When a (101) surface slab of Ag₂Cu₃ (approximately 8 Å thick) is calculated with vdW-DF-cx, the calculated band gap is 0.00 eV.